Simulation summary

Crystal, Symmetry, Theory, Computed band gap [eV]
ScCdInO₄, "R3m, #160", HSE, 2.7